amorphous InGaZnO4, Zn atom (bonded to 4 O; 3.71 Å from the defect) at interstitial H (charge -1; as a hydroxyl; nearest metals Ga at 2.2 Å, Zn at 2.3 Å, Ga at 2.7 Å, Ga at 2.7 Å and In at 3.0 Å) by HSE06 on r2SCAN geometries (remark: such values missed their lab check; a learned potential made the glass; metals trap two of the electrons, and in HSE06 such forms are almost never as stable as charge +1) → ⁶⁷Zn quadrupole coupling constant (C_Q) -26.6 MHz